Calculations on Mo13V2(110) surface [P-1, #2] (8.3 Å film) with HSE06 yield a vacuum work function of 3.67 eV.

With PBEsol, we obtain for a neutral selenium-on-phosphorus antisite in a sheet of ZnPSeS2 (30-atom cell) (remark: doubtful: the cell, or its vacuum, may be too small for this result) a vacuum work function of 5.08 eV.